- zinc-blende GaAs (F-43m), B on As's site, charge 0: r2SCAN (remark: such values missed their lab check; one k-point can split like atoms by about 0.3 eV) ΔEB(As 3d) relative to the perfect crystal (initial state, mean of 3 atoms 3.6 Å from the defect centre) -0.08 eV, ΔEB(As 3d) relative to the perfect crystal (initial state, mean of 6 atoms 4.0 Å from the defect centre) -0.09 eV, ΔEB(As 3d) relative to the perfect crystal (initial state, mean of 3 atoms 4.4 Å from the defect centre) 0.23 eV